First-principles data

crystal; space group; method; electron mass (in the ab plane) [m_e]; electron mass (along c) [m_e]
BaSnTeO6; P-31c; DFT (r2SCAN); 0.42; 0.62